{"compound": "zinc silicon nitride (11-20)", "space_group": "No. 166", "system": "d_slab = 8.5 Å", "method": "GGA-PBE", "valence band maximum below the vacuum level [eV]": 5.3}
{"compound": "zinc-blende mercury selenide (110)", "space_group": "No. 216", "system": "d_slab = 8.7 Å", "method": "GGA-PBEsol", "valence band maximum below the vacuum level [eV]": 5.3, "measured": "HgSe (F-43m): ionisation energy 5.8 eV (photoelectric threshold)"}
{"compound": "WTiO4 (001)", "space_group": "No. 14", "system": "d_slab = 9.9 Å", "method": "GGA-PBE", "valence band maximum below the vacuum level [eV]": 4.9}
{"compound": "indium monotelluride", "space_group": "No. 194", "system": "two-dimensional crystal, 2-layer slab", "method": "HSE06@PBE", "valence band maximum below the vacuum level [eV]": 5.4}